Calculated properties

tetragonal ScRuPtSn (I-4m2) | PBEsol | density of states within about 0.4 eV of the Fermi level 0.295 states/eV per atom
trigonal Zr2Si (P31m) | BLYP | density of states within about 0.4 eV of the Fermi level 0.868 states/eV per atom